Calculated properties

compound & symmetry & system & theory & relative spectral weight of the magnetic ions at the poorer edge of that gap [%] \\
\hline
Mn5O8 & Imm2 & double counting: following, kelvin: 600 & PBEsol+DMFT at 600 K & 37 \\